Simulation summary

Q: What does transition-state theory on optB88-vdW//r2SCAN+rVV10 give for the reaction HfCp2Me2 → C12H15Hf* + H* (by C-H scission; HfCp2Me2 = bis(cyclopentadienyl)dimethylhafnium) at a full inhibitor layer of acetic acid (bound by AcOH → C2H3O2* + ½ H2; 7.6 per nm²) on bare Ru(0001) surface (1.57 nm² periodic slab, gas held at 10 Pa) (remark: not checked against measurements; a surface atom is drawn up, over an unknown barrier; from a constrained structure, not a true saddle; the inhibitors move aside, over an unknown barrier; with estimated vibrations)?
A: The log10 of the rate constant of the reaction from the adsorbed state in s⁻¹ (250 °C) is -42.6.

Task: estimate the optB88-vdW//r2SCAN+rVV10 result for the reaction MoCl5 → MoCl4* + Cl* at a full inhibitor layer of trimethoxy(propyl)silane (bound by Si(nPr)(OMe)3 → SiC6H15O3* + ½ H2; 1.4 per nm²), less one molecule per cell, on bare Co(0001) surface (simulation cell cross-section 1.47 nm²) (remark: not checked against measurements; its electronic state is in doubt; other bonds change too).
Answer: reaction energy (from the separated reactants to the adsorbed products) -4.82 eV